| Compound | Symmetry | Method | Result |
|---|---|---|---|
| Li2VO3 | C2/m | r2SCAN meta-GGA | mass density 3.68 g/cc; energy relative to competing phases 45 meV atom⁻¹; cohesive energy 5.24 eV/atom |
| UO2Br2 | I4/mmm | r²SCAN+D4 | mass density 5.34 g/cc; energy relative to competing phases 55 meV atom⁻¹ |
| Cs3BaF5 | R3m | r2SCAN meta-GGA | mass density 4.59 g/cc; cohesive energy 4.19 eV/atom |
| Ba2Cd3Bi4 | Cmce | r²SCAN+rVV10 | mass density 8.49 g/cc; energy relative to competing phases -2 meV atom⁻¹; cohesive energy 2.67 eV/atom; D(EF) 0.32 per eV per atom |